Computed values

trigonal HfTiSi₂C₄ (space group P3m1), -3% biaxial strain in the (0001) plane | DFT-PBE | average volume per atom 12.0 Å³/atom